Task: estimate the PBEsol result for InGa2AlO6 in R3 (-2% uniaxial strain along [11-20]).
Answer: unit-cell parameter c 13.65 Å, D_calc 6.259 g/cm3, average nearest-neighbor distance 1.921 Å, minimum distance from Ga to its nearest neighbors 1.924 Å, maximum distance from Ga to its first-shell neighbors 2.140 Å and mean transverse normal strain 0.666 %

Q: What does PBEsol give for δ′-Ti2N in I41/amd (-1% biaxial strain in the (100) plane)?
A: The unit-cell parameter c is 8.687 Å, the D_calc is 4.995 g/cm3, the average nearest-neighbor distance is 2.021 Å, the minimum distance from Ti to its nearest neighbors is 2.021 Å, the maximum distance from Ti to its first-shell neighbors is 2.071 Å and the (100) out-of-plane strain is 0.560 %.
When unstrained Ti2N (P42/mnm) is measured, the density is 4.913 g/cm³ (X-ray density). When unstrained Ti2N (δ, I41/amd) is measured, a = 4.149, c = 8.786 Å.